Task: estimate the PBEsol result for BeMg₂Zn₂Te₅ (space group R3m).
Answer: volume 28.7 Å³/atom